1. amorphous SiO$_2$ film surface with an areal OH density of 4.1/nm², Hf(NO3)4 adsorbed on a full inhibitor layer of (dimethylamino)trimethylsilane (bound by SiMe3(NMe2) + H* → SiC3H9* + C2H7N; 2.8 per nm²), lateral cell area 1.45 nm², under 10 Pa of gas: transition-state theory on ωB97M-V//r2SCAN+rVV10 (remark: not checked against measurements; one patch of a glass that a learned potential made; the slab has a lower form; with estimated vibrations) log10 of the equilibrium fractional coverage by the intact molecule, ignoring reactions (250 °C) -7.1
2. second transition state in the aqueous cleavage of the Si-C bond of SiF3-CH(SiH3)2 (a cluster model of SiC or SiCO) by HF, 3 further explicit waters, etchant at 1 mol/L, associative path; at this point: Si-O forms, Si-C breaks and 2 H transfers: ωB97M-V/SMD//B3LYP-D4 Si-C Wiberg bond order (bond to the leaving group) 0.49, intrinsic atomic orbital charge on the central Si 2.02 e, intrinsic atomic orbital charge on the leaving C -1.26 e
3. gaseous Ga(SH)3⁺, doublet, cation of: tris(sulfanyl)gallium: ωB97X-D3(BJ) shortest Ga-S distance (center to ligand) 2.121 Å, longest Ga-S distance (center to ligand) 2.247 Å, smallest S-Ga-S angle 81 degrees, largest S-Ga-S angle 142 degrees
4. Pca2₁ HfO$_2$ with 6.25% Sc on cation sites, compensated by vacancies on 1.56% of O sites, film orientation (111), biaxial strain +1%, alloy model: one Hf$_{30}$Sc$_2$O$_{63}$ SQS, domain state: single, tensor axes: 1 = long axis, 3 = P direction from the fluorite reference: DFT (LDA) (remark: not checked against measurements) piezoelectric constant d33,f of a clamped film (along its normal) -0.45 pm/V
5. the gas-phase protolysis Ir(EtCp)(cod) + HI → Ir(cod)I + EtCpH, EtCpH: 1-ethylcyclopentadiene, cod: 1,5-cyclooctadiene: transition-state theory with Eckart tunneling on r2SCAN-D4//ωB97X-D3(BJ) (remark: the same calculation in ωB97M-V missed its lab check on rates) log10 of the rate constant in cm³ molecule⁻¹ s⁻¹ (100 °C, high-pressure limit) -20.5, log10 of the rate constant in cm³ molecule⁻¹ s⁻¹ (200 °C, high-pressure limit) -19.2, log10 of the rate constant in cm³ molecule⁻¹ s⁻¹ (300 °C, high-pressure limit) -18.3, log10 of the rate constant in cm³ molecule⁻¹ s⁻¹ (400 °C, high-pressure limit) -17.6
6. Al(CH3)Cl2(ads) → AlCl2(ads) + CH3(ads) on mixed-terminated (Al/Rh) RhAl(110): harmonic transition-state theory on optB88-vdW//rev-vdW-DF2 (remark: the same calculation in rev-vdW-DF2 missed its lab check on barriers) log10 of the forward rate constant in s⁻¹ (200 °C) 8.6, log10 of the forward rate constant in s⁻¹ (300 °C) 9.2, log10 of the forward rate constant in s⁻¹ (400 °C) 9.5, log10 of the backward rate constant in s⁻¹ (300 °C, per site at unit coverages) 10.5, log10 of the reaction probability per collision from the gas (300 °C) 0.0
7. gas-phase dissociative electron attachment e⁻ + MoCp2Br → MoCp2 + Br⁻: PBE0-D3(BJ)//ωB97X-D3(BJ) (remark: not checked against measurements) thermochemical threshold energy at 0 K -0.32 eV
8. β-Si$_3$N$_4$(0001) with 6.0 NH$_2$/nm² and 6.0 NH/nm², band of the antisymmetric N-H stretch of NH2 bonded to Si (2 modes per cell) at the reacting site after the step N-MoF5* + NH3 → N-MoF4(NH2)* + HF (earlier: MoF6 binds at N-H and loses F as HF; one surface proton had also moved), slab model with a cell area of 1.5 nm²: rev-vdW-DF2 (remark: such values missed their lab check in r2SCAN+rVV10; the product may have lower forms) harmonic wavenumber (intensity-weighted mean) 3498 cm-1
9. H atom loss from gaseous TeH(NCO) to form Te(NCO): B2GP-PLYP-D3(BJ)//ωB97X-D3(BJ) (remark: not checked against measurements) bond dissociation energy at 0 K 2.48 eV
10. N on O's site in amorphous In-Ga-Zn oxide (In:Ga:Zn = 3:1:1), at an O site originally bonded to Ga at 1.83 Å, In at 2.07 Å, In at 2.20 Å, Fermi level at the conduction band minimum, against ½N2 and ½O2: DFT-r2SCAN (remark: a learned potential made the glass; not checked against measurements, and a related check on crystals missed; one site in one model; in a larger cell the conduction band may take its electrons) formation energy (charge -1) 4.56 eV
11. unmodified cobalt (0001), ordered monolayer of the thiol C11H24OS (R-SH → RS* + ½ H2, R = 11-hydroxyundecyl), coverage 3.81 molecules nm⁻², 1 per surface cell: optB88-vdW on rev-vdW-DF2 geometries (remark: this kind of calculation missed its lab check; such changes were mostly too negative; noisy by about 0.05 eV) change in work function on coating -2.65 eV
12. rhodium-doped penta-PdSe$_2$ monolayer, rhodium on the palladium site, free-standing: dielectric-dependent range-separated hybrid r2SCAN (remark: such values missed their lab check) transition level above valence band (0/-1) 1.76 eV, transition level below conduction band (0/-1) 1.04 eV, transition level relative to the vacuum level (0/-1) -4.53 eV
13. SiO$_2$ model cluster Si(OSiH$_3$)$_3$-OH at the second transition state of its silicon–oxygen bond scission by H$_3$PO$_4$ in aqueous medium, 3 further explicit waters, etchant at 1 mol/L, associative path; at this point: H transfer: B3LYP-D4/C-PCM Si-O distance (bond to the leaving group) 1.812 Å, magnitude of the imaginary frequency 405 cm-1
14. isolated Mg atom on a suspended pristine GaS monolayer, saddle-point geometry for through-sheet diffusion: r2SCAN+rVV10 deformation energy of the sheet 2.86 eV
15. the aqueous cleavage of the Si-O bond of SiF2-O in the ring SiF2O(SiH2O) (a cluster model of strained SiO2) by HF2⁻, 3 further explicit waters, etchant at 1 mol/L, an alternative to the lowest path found, associative path: ωB97M-V/SMD//B3LYP-D4 (remark: this method missed its lab check; rough, as a constrained structure stands in for a saddle) Gibbs energy barrier at 25 °C (largest rise from the reactants or any minimum reached first) 32.3 kJ/mol
16. single Ru adatom on the Cu(111) surface whose outermost layer is one-quarter Pt: r2SCAN+rVV10 (remark: the added element's arrangement is assumed) distance to the nearest Cu atom (at its lowest site) 2.47 Å, height above the clean surface's outermost atom (at its lowest site) 1.94 Å, Bader charge (at its lowest site) 0.26 e, magnitude of its Hirshfeld spin moment (at its lowest site) 2.77 μB
17. amorphous TiO$_2$ film surface with an areal OH density of 4.1/nm², TiCl4 adsorbed, lateral cell area 1.46 nm², under 10 Pa of gas: transition-state theory on r2SCAN+rVV10 (remark: not checked against measurements; one patch of a glass that a learned potential made; the adsorbed molecule has a nearly broken bond) log10 of the equilibrium fractional coverage by the intact molecule, ignoring reactions (250 °C) -0.1
18. a free-standing (110) film of 6 cation layers cut from tetragonal (P42/nmc) HfO2, indexed on a 3.6 × 3.6 × 5.2 Å cell, with 2 H2O taken up on each face per 26 Å² cell: HSE06 on r2SCAN+rVV10 geometries (remark: not checked against measurements; it may have no barrier to the lower form; sensitive to the arrangement of H; only metastable; the k-mesh can miss a band edge) electron affinity (from the bulk band edge, mean of both faces) 0.41 eV
19. amorphous In-Ga-Zn-O (In:Ga:Zn = 2:3:1), In atom (bonded to 5 O; to 6 O without the defect; 2.50 Å from the defect) at an O vacancy holding one H (charge +1; as H on metal; the missing O was bonded to 2 In, 1 Ga and 1 Zn; nearest metals Ga at 1.8 Å, In at 2.1 Å, Zn at 2.5 Å, In at 2.5 Å and In at 3.6 Å): DFT-r2SCAN (remark: such values missed their lab check, which had only other elements; a learned potential made the glass) quadrupole coupling C_Q of ¹¹⁵In -289 MHz, field-gradient asymmetry η 0.67
20. NiAl (nickel monoaluminide) [Pm$\bar{3}$m], isolated 0.72 nm thick (100) slab, 5 atomic planes, Al termination on each side, ordered Cl adsorption on the top surface at 6.1 atoms nm⁻²: DFT-r2SCAN (remark: not checked against measurements) adsorption energy per Cl atom (against ½ Cl2, negative if bound, without zero-point energy) -2.94 eV
21. amorphous In-Ga-Zn-O (In:Ga:Zn = 4:2:3), O atom (neighbours Zn at 1.89 Å (which has 4 O), Zn at 1.96 Å (4 O), In at 2.05 Å (4 O), In at 2.62 Å (6 O); 1.84 Å from the defect) at an O vacancy (charge +2; the missing O was bonded to 2 In, 1 Ga and 1 Zn; nearest metals Zn at 2.0 Å, In at 2.2 Å, Ga at 2.3 Å, In at 2.6 Å and Zn at 3.1 Å): r2SCAN with half a core hole (remark: such values missed their lab check; a learned potential made the glass) shift of the onset of the O K-edge absorption (relative to the same atom without the defect) -0.40 eV, shift of the centroid of the O K-edge absorption (relative to the same atom without the defect) -0.60 eV
22. the gas-phase reaction La(nPr)3 → La(nPr)2 + nPr: a collision-limit estimate on ωB97M(2)//PBE0-D3(BJ) (remark: not checked against measurements) log10 of an upper bound on the high-pressure rate constant in s⁻¹ (200 °C) -9.1, log10 of an upper bound on the high-pressure rate constant in s⁻¹ (300 °C) -3.8, log10 of an upper bound on the high-pressure rate constant in s⁻¹ (400 °C) -0.1
23. ZnInGaO$_4$ (IGZO) [R3m], Co substituting for Ga (CoGa): DFT-HSE06 (remark: less sure for a partly filled d or f shell; the host's gap may be too narrow; this method missed its lab check) transition level above valence band (+1/0) 0.57 eV, transition level below conduction band (+1/0) 2.46 eV, transition level above valence band (0/-1) 2.04 eV, transition level below conduction band (0/-1) 1.00 eV
24. 4H-carborundum [P6$_3$mc], defect pair of F at an interstitial site and F substituting for C (F$_{i}$–F$_{C}$), minimum-energy configuration at every charge state: DFT-HSE06 (remark: not checked against measurements) lowest principal value of the elastic dipole (positive if it expands the crystal) (charge 0) 14.7 eV, middle principal value of the elastic dipole (positive if it expands the crystal) (charge 0) 15.7 eV, highest principal value of the elastic dipole (positive if it expands the crystal) (charge 0) 21.1 eV